Computed values

tetragonal Zn$_2$Cu$_4$TiMg [P4/mmm]
functional: DFT (r2SCAN)
field gradient Vzz (Mg): 0.16 ×10²¹ V/m²
field gradient's asymmetry (Mg): 0.00
quadrupole coupling size (Mg): 0.775 MHz
highest NQR line (Mg): 0.233 MHz
field gradient Vzz (Ti): -1.16 ×10²¹ V/m²
field gradient's asymmetry (Ti): 0.00

FrNp2O6 [P-1]
functional: r2SCAN+U
field gradient Vzz (Fr): -0.74 ×10²¹ V/m²
field gradient's asymmetry (Fr): 0.27

pyrite-type platinum diarsenide
functional: DFT (r2SCAN)
field gradient Vzz (As): 6.83 ×10²¹ V/m²
field gradient's asymmetry (As): 0.00
quadrupole coupling size (As): 51.4 MHz
highest NQR line (As): 25.7 MHz

monoclinic CrKAs$_2$OSe$_6$ [C2]
functional: r2SCAN+rVV10
field gradient Vzz (K): -1.59 ×10²¹ V/m²
field gradient's asymmetry (K): 0.36
quadrupole coupling size (K): 2.32 MHz
highest NQR line (K): 1.19 MHz
field gradient Vzz (Cr): -0.87 ×10²¹ V/m²
field gradient's asymmetry (Cr): 0.59